Compound & System & Theory & Remark & Initial-state Ti 2p binding-energy shift caused by the defect (one atom 2.1 Å from the defect's centre) [eV] & Initial-state Ti 2p binding-energy shift caused by the defect (mean over 4 atoms 2.2 Å from the defect's centre, the lower in value of 2 sorts there) [eV] & Initial-state Ti 2p binding-energy shift caused by the defect (one atom 2.2 Å from the defect's centre, the higher in value of 2 sorts there) [eV] & Initial-state N 1s binding-energy shift caused by the defect (mean over 2 atoms 2.9 Å from the defect's centre) [eV] & Initial-state N 1s binding-energy shift caused by the defect (mean over 7 atoms 3.0 Å from the defect's centre, the lower in value of 2 sorts there) [eV] & Initial-state N 1s binding-energy shift caused by the defect (one atom 3.0 Å from the defect's centre, the higher in value of 2 sorts there) [eV] \\
\hline
m-phase HfO₂(010) film between TiN(001) contacts with 3.7 added oxygen atoms per square nanometer & N vacancy (4.2 Å into the electrode from the electrode's outer plane; nearest its centre are Ti at 2.1 Å, Ti at 2.2 Å and Ti at 2.2 Å) in a stack & PBEsol on r2SCAN geometries & atoms' shifts narrowly missed their lab check; one small model of the interface & -0.27 & -0.33 & -0.28 & 0.06 & 0.05 & 0.11 \\